Simulation summary

compound  space group  method  remark  mixing enthalpy with respect to Pm$\bar{3}$m CsPbBr$_3$ and Pm$\bar{3}$m CsPbCl$_3$ [meV/atom]
CsPbBr2Cl  P4/mmm  DFT-r2SCAN  doubtful: the cell and its end members may not have kept one structure  1.293